Simulation summary

When LaMoN3(2-1-13) surface (R-3, no. 148) is calculated with DFT (r2SCAN), the surface energy is 0.56 J/m2. When In2O6RuSr (P21, no. 4) is calculated with DFT (r2SCAN) (remark: the magnetic order is undecided), the magnetic moment is 0.20 μB/atom. When GeO12Tc3Ti2 (I41md, no. 109) is calculated with r²SCAN+U, the formation energy is -2.29 eV/atom. When Cu2VZn (I4/mmm, no. 139) is calculated with DFT (r2SCAN), the volume is 12.6 Å³/atom.